Computed values

clean Cu(100) surface, reaction BuSH → SH* + C4H9* (BuSH = butanethiol), simulation cell cross-section 1.01 nm²
functional: r2SCAN+rVV10
dTS(C–S) of the bond cleaved in the reaction: 2.53 Å
lower bound on the saddle-point imaginary frequency: 231 1/cm

clean Mo(110) surface, reaction thiophene → C4H4S* (with its ring open), simulation cell cross-section 1.12 nm²
functional: r2SCAN+rVV10
remark: the saddle may be that of another motion
dTS(C–S) of the bond cleaved in the reaction: 1.83 Å
lower bound on the saddle-point imaginary frequency: 55 1/cm
ZPE contribution to the energy of the transition state measured from the separated reactants: -0.06 eV